clean (0001) surface of ruthenium, (cyclopentadienyl)tris(dimethylamido)hafnium adsorbed on a full inhibitor layer of trichloro(propyl)silane (bound by Si(nPr)Cl3 → SiC3H7Cl* + 2 Cl*; 1.3 per nm²), less one molecule per cell,, 1.57 nm² cell; transition-state theory on rev-vdW-DF2//r2SCAN+rVV10 (remark: not checked against measurements; the inhibitors move aside, over an unknown barrier; with estimated vibrations); Arrhenius parameter E_a of molecular desorption at 250 °C: 3.07 eV; base-10 logarithm of the rate constant for desorption of the intact molecule in s⁻¹ at 150 °C: -12.7; base-10 logarithm of the rate constant for desorption of the intact molecule in s⁻¹ at 250 °C: -5.7; base-10 logarithm of the rate constant for desorption of the intact molecule in s⁻¹ at 350 °C: -1.0
bare TiN(100) surface, RuO4 adsorbed, 1.16 nm² cell; transition-state theory on rev-vdW-DF2//r2SCAN+rVV10 (remark: not checked against measurements; the adsorbed molecule has a nearly broken bond); Arrhenius parameter E_a of molecular desorption at 250 °C: 7.20 eV; base-10 logarithm of the rate constant for desorption of the intact molecule in s⁻¹ at 150 °C: -68.4; base-10 logarithm of the rate constant for desorption of the intact molecule in s⁻¹ at 250 °C: -51.9; base-10 logarithm of the rate constant for desorption of the intact molecule in s⁻¹ at 350 °C: -40.8; base-10 logarithm of the rate constant for desorption of the intact molecule in s⁻¹ at 450 °C: -32.8
amorphous SiO2 film surface with an areal OH density of 4.1/nm², MoOCl4 adsorbed, 1.45 nm² cell; transition-state theory on r2SCAN+rVV10 (remark: not checked against measurements; one patch of a glass that a learned potential made; the slab has a lower form); Arrhenius parameter E_a of molecular desorption at 250 °C: 0.86 eV; log₁₀ of the Arrhenius prefactor for desorption of the intact molecule, in s⁻¹, at 250 °C: 17.4; base-10 logarithm of the rate constant for desorption of the intact molecule in s⁻¹ at 150 °C: 7.2; base-10 logarithm of the rate constant for desorption of the intact molecule in s⁻¹ at 250 °C: 9.2; base-10 logarithm of the rate constant for desorption of the intact molecule in s⁻¹ at 350 °C: 10.5; base-10 logarithm of the rate constant for desorption of the intact molecule in s⁻¹ at 450 °C: 11.4
amorphous HfO2 with 6.7 OH per nm², HfCl4 adsorbed on a full inhibitor layer of trimethoxy(propyl)silane (bound by Si(nPr)(OMe)3 + H* → SiC5H13O2* + CH4O; 2.5 per nm²), less one molecule per cell,, 1.19 nm² cell; transition-state theory on HSE06-D3(BJ)//r2SCAN+rVV10 (remark: not checked against measurements; one patch of a glass that a learned potential made; with estimated vibrations); Arrhenius parameter E_a of molecular desorption at 250 °C: 1.98 eV; base-10 logarithm of the rate constant for desorption of the intact molecule in s⁻¹ at 150 °C: -5.5; base-10 logarithm of the rate constant for desorption of the intact molecule in s⁻¹ at 250 °C: -1.0; base-10 logarithm of the rate constant for desorption of the intact molecule in s⁻¹ at 350 °C: 2.0